Computed values

Sn3AsTe2, thin (110)-oriented layer, about 12 Å thick (on the ordered crystal's own axes), with Pb for the outermost Sn | HSE12s | calculated band gap: 0.00 eV
InSb2Se4 in C2/m | r2SCAN+D3(BJ) | calculated band gap: 0.00 eV
ordered Hf0.75Ti0.25Se2 in R-3m, isolated sheet, 2 layers | HSEsol | calculated band gap: 0.72 eV
Ti2Ni, thin (101)-oriented layer, about 14 Å thick ({310} on the underlying cubic axes), with Sc for the outermost Ti | vdW-DF3-opt2 | calculated band gap: 0.00 eV
(11-20)-oriented BaIr surface in R-3m, 6.5 Å film | HSEsol | calculated band gap: 0.00 eV
MgZrPdCu in F-43m | optB88-vdW | calculated band gap: 0.00 eV
In3Sn3GaBi in Pmm2 | LDA | calculated band gap: 0.00 eV
(110)-oriented WFe2Al surface in P4/mmm, 8.1 Å film | HSE06 | calculated band gap: 0.00 eV
(001)-oriented PtGeSb surface in P2_1/c, 11.7 Å film | LDA | calculated band gap: 0.00 eV
MgAg8Sn2 in C2/m | HSE06 | calculated band gap: 0.00 eV
Sr3Pb5O8 in Cm | GW (G0W0 from PBEsol) | calculated band gap: 2.28 eV
(11-20)-oriented LaScNi2Si2 surface in P-3m1, 8.2 Å film | PBEsol | calculated band gap: 0.00 eV